DFT results

Within r2SCAN, Ca4Pd3Si in Pmm2, no. 25 is found to have a width of hyperbolic range of 0.11 eV and a mean interband ε2 from 800 to 2500 nm of 29. Within r2SCAN, ZrTa2 in P63/mmc, no. 194 is found to have a bulk modulus of 158 GPa. YIr2Ge4 in Pnma, no. 62 was studied in r2SCAN, where its states at Fermi level with spin-orbit coupling equals 0.27 per eV per atom. Within r2SCAN, URuB4 in Cmmm is found to have an elastic constant (C11) of 539 GPa, an elastic constant (C12) of 84.4 GPa, an elastic constant (C13) of 114 GPa, an elastic constant (C22) of 523 GPa, an elastic constant (C23) of 138 GPa and an elastic constant (C33) of 407 GPa. Ba2(HF2)(PF6)F2 in P-1 was studied in r2SCAN, where its electron effective mass equals 0.66 electron masses. La2Pt4AuGe3 in P-4m2, no. 115 was studied in r2SCAN, where its states at the Fermi level equals 0.45 per eV per atom. Nb2CrRh in P4/mmm was studied in r2SCAN, where its unscreened plasma energy of free electrons equals 4.81 eV, its least unscreened plasma energy over polarisations equals 4.31 eV, its lowest plasmon equals 10.99 eV, its plasmonic quality −ε1/ε2 at 633 nm equals 0.07, its sunlight absorbed by an opaque piece equals 37 % and its daylight through a 10 nm film equals 13 %. Within r2SCAN, LiYCu2As2 in P-3m1, no. 164 is found to have a highest NQR line (Cu) of 6.75 MHz, a field gradient Vzz (As) of -0.47 ×10²¹ V/m², a field gradient's asymmetry (As) of 0.00, a quadrupole coupling size (As) of 3.51 MHz and a highest NQR line (As) of 1.76 MHz. C24H40CoN2Si2 in P-1, no. 2 was studied in r2SCAN+rVV10, where its magnetic moment equals 0.0 μB per atom. La2AgGa7 in P4mm, no. 99 was studied in r2SCAN, where its mean Bader basin volume (La) equals 23.4 Å³, its mean Bader basin volume (Ag) equals 22.2 Å³ and its mean Bader basin volume (Ga) equals 19.5 Å³. Within r2SCAN, SrLa2Pt in R-3m, no. 166 is found to have a magnetisation of 0.033 T and a spin polarisation at Fermi level of 21 %. CuFeIO6 in Pc, no. 7 was studied in r2SCAN, where its mean Bader basin volume (Cu) equals 8.6 Å³, its mean Bader basin volume (Fe) equals 7.7 Å³, its mean Bader basin volume (I) equals 8.7 Å³ and its mean Bader basin volume (O) equals 12.0 Å³. Within r2SCAN, BaIr4Sn6 in I-42m, no. 121 is found to have a mean Bader charge (Ba) of 1.22 e, a mean Bader charge (Ir) of -1.11 e and a mean Bader charge (Sn) of 0.54 e. In the lab, Pb0.50Sn0.50Te (alloy, NaCl type, Fm-3m) shows a hole mass of 0.385 m_e (4.5e+20 carriers per cm³, 77 K, susceptibility mass, p-type, Drude fit, infrared reflectivity). PbSnTe2 in P4/mmm, no. 123 was studied in r2SCAN+rVV10, where its electron density of states mass equals 0.31 m_e, its effective density of conduction states at 300 K equals 4.4e+18 per cm³, its distance to the next conduction band equals 0.00 eV, its hole mass equals 0.039 m_e, its hole density of states mass equals 0.052 m_e and its effective density of valence states at 300 K equals 3e+17 per cm³. Tl2PuI4Br2 in P-1, no. 2 was studied in r2SCAN+U, where its volume equals 42 Å³ per atom. Within r2SCAN, Y3Rh2In3 in P-62m, no. 189 is found to have an electrons per atom (filled shells, In 5p) of 2.1 and a band centre from the Fermi level (filled shells, In 5p) of -2.32 eV.